Simulation summary

Within HSE06, rhombohedral MoAgCl6 in R-3 (+2% uniaxial strain parallel to [1-100]) is found to have a net magnetic moment μ of 0.12 μB per atom.